* cubic Ni<sub>3</sub>Pd (Fm-3m): PBEsol density of states within about 0.2 eV of the Fermi level 1.582 states/eV per atom, mean Fermi velocity 2.260 10⁵ m/s, spin polarisation near the Fermi level -58.18 %, largest spin moment on one atom 0.619 μB
* rhombohedral GeSn<sub>4</sub> (R-3m), uniaxially strained by +2.4% along [010]: LDA density of states within about 0.2 eV of the Fermi level 0.071 states/eV per atom, energy relative to the unstrained cell 3.653 meV/atom, uniaxial stress, positive in tension 1.493 GPa
* W2MoSi6 (Fmmm), +0.8% uniaxial strain along [010]: PBE (remark: doubtful) density of states within about 0.2 eV of the Fermi level 0.093 states/eV per atom
* orthorhombic Ag<sub>4</sub>In<sub>2</sub>SnSb (Pmm2), under 4.5 GPa: PBE+D3 density of states within about 0.2 eV of the Fermi level 0.376 states/eV per atom
* hexagonal VSeTe (P-6m2), (0001) plane strained biaxially by -3.6%: PBEsol density of states within about 0.2 eV of the Fermi level 0.746 states/eV per atom, spin polarisation near the Fermi level -19.92 %, largest spin moment on one atom 0.662 μB
* hexagonal MoC (P6<sub>3</sub>/mmc), constrained to the MoN lattice: LAK density of states within about 0.2 eV of the Fermi level 0.350 states/eV per atom
* TiTaN (Cmmm), +5.4% shear strain between [100] and [001]: PW91 density of states within about 0.2 eV of the Fermi level 0.555 states/eV per atom, energy relative to the unstrained cell 16.12 meV/atom, shear stress 7.312 GPa
* rhombohedral CSi<sub>7</sub> (R3), (0001) plane strained biaxially by +1.6%: PBE density of states within about 0.2 eV of the Fermi level 0.116 states/eV per atom, energy relative to the unstrained cell 4.969 meV/atom, mean in-plane stress, positive in tension 3.031 GPa